crystal; symmetry; system; theory; result
Mn₂Pb₃Se₃Te₂; R3̄m, #166; -; PET-OMat-S (machine-learned potential); "shear modulus (Hill average) 19.08 GPa; Young's modulus (Hill average) 50.38 GPa; elastic constant C11 62.10 GPa; elastic constant C12 34.20 GPa; elastic constant C13 38.42 GPa; elastic constant C33 78.51 GPa"
WCo₃Si₅; I4̄m2, #119; -; PBEsol+SOC; density of states within about 0.2 eV of the Fermi level 0.281 states/eV per atom
BiNiO3; R-3c; -; GGA-PBEsol; energy of formation -1.05 eV per atom
Ag2HfTeO6; R3; -; r²SCANh; "calculated smallest direct gap 2.207 eV; median energy of the optical transitions 9.707 eV"
BaIrGa2; R-3m; -; SevenNet-0 (machine-learned potential); bulk modulus 62 GPa
SmMn₂Ge₂; I4/mmm, #139; -; GGA-PBEsol; "density of states within about 0.2 eV of the Fermi level 2.196 states/eV per atom; spin polarisation near the Fermi level 61.35 %; largest spin moment on one atom 5.439 μB"
RuCoPbO₆; P312, #149; -0.75% uniaxial strain parallel to [0001]; GGA-PBEsol; net moment 0.11 μB per atom
ordered HgBeSe₀.₅Te₁.₅; P3m1, #156; -; HSE; calculated band gap 0.47 eV